Simulation summary

Na$_2$Zn$_9$Al$_8$ intermetallic (space group R$\bar{3}$m, no. 166) by r²SCAN -> magnetic moment 0.00 μB per atom
TiSe (titanium selenide) (space group P6$_3$/mmc, no. 194) by r²SCAN -> magnetic moment 0.00 μB per atom
Sr9Ni7O21 (space group R-3c) by r2SCAN+U (remark: the magnetic order is undecided) -> magnetic moment 0.00 μB per atom
Li$_2$CaSi$_4$S$_4$ (space group P$\bar{3}$m1, no. 164) by r2SCAN+rVV10 -> magnetic moment 0.00 μB per atom
TlBiPo2 (space group R-3m) by r2SCAN+rVV10 -> magnetic moment 0.00 μB per atom
AgGaAl$_2$ intermetallic (space group R$\bar{3}$m, no. 166) by r2SCAN+rVV10 -> magnetic moment 0.00 μB per atom
Ti3CdN (space group Pm-3m) by r²SCAN -> magnetic moment 0.00 μB per atom
La2GeTe (space group R-3m) by r2SCAN+rVV10 -> magnetic moment 0.00 μB per atom
Cs$_2$NiTe$_2$ (cesium nickel telluride) (space group Pnnm, no. 58) by r2SCAN+rVV10 -> magnetic moment 0.00 μB per atom
Ti$_4$SiP$_3$ (space group P$\bar{6}$m2, no. 187) by GGA-PBEsol -> magnetic moment 0.00 μB per atom
Y3C2Cl2 (space group R-3m) by r2SCAN+D4 -> magnetic moment 0.00 μB per atom
GeF$_4$ (space group Cmce, no. 64) by optB86b-vdW -> magnetic moment 0.00 μB per atom
Ti$_3$TaN$_4$ (titanium tantalum nitride) (space group Pm$\bar{3}$m, no. 221) by GGA-PBEsol -> magnetic moment 0.00 μB per atom
K$_4$MgS$_3$ (potassium magnesium sulfide) (space group C2/m, no. 12) by HSE -> magnetic moment 0.00 μB per atom
Cu$_3$Ge$_{15}$O$_{26}$ (space group P1, no. 1) by r²SCAN -> magnetic moment 0.00 μB per atom
NiNb2O6 (space group P42/n) by r2SCAN+U -> magnetic moment 0.00 μB per atom
BeGeSb2 (space group I-42d) by r2SCAN+rVV10 -> magnetic moment 0.00 μB per atom
La$_2$W$_3$O$_{12}$ (lanthanum tungsten oxide) (space group C2/c, no. 15) by HSE -> magnetic moment 0.00 μB per atom
GdMgRuB6 (space group Pbam) by r²SCAN (remark: the magnetic order is undecided) -> magnetic moment 0.78 μB per atom
ZnGa$_2$SnN$_4$ (zinc gallium tin nitride) (space group Pc, no. 7) by r2SCANh -> magnetic moment 0.00 μB per atom
La3Re5O22 (space group R-3) by r2SCAN0 -> magnetic moment 0.00 μB per atom
BaZn$_2$O$_3$ (barium zinc oxide) (space group Immm, no. 71) by r²SCAN -> magnetic moment 0.00 μB per atom
Ca$_3$Y$_2$Te$_2$SeS$_2$ (space group R3m, no. 160) by r²SCAN -> magnetic moment 0.00 μB per atom
AgGa$_2$AsP$_4$ (space group I$\bar{4}$2m, no. 121) by HSE06+D3 -> magnetic moment 0.00 μB per atom